When Sc2S3 (space group C2/m) (+1% axial strain in the [010] direction) is calculated with PBE, the longest center-to-vertex distance in the S coordination polyhedron is 2.644 Å and the mean ε_trans is -0.222 %. When WSSe (space group Cm) (under biaxial strain of +1.6% in the (100) plane) is calculated with PBE+D3(BJ), the longest center-to-vertex distance in the S coordination polyhedron is 2.431 Å and the ε_⊥ (normal to the (100) plane) is -0.567 %.